{"formula": "Ca1 Sc1 Se2", "sg": "P4/nmm, No. 129", "case": "neutral missing Se atom (v_{Se}) (next to 5 Ca and 1 Sc), periodic cell with 32 atoms", "xc": "r²SCAN", "average outward movement of the atoms coordinating the defect site [Å]": -0.029, "greatest distance moved by any host atom [Å]": 0.073}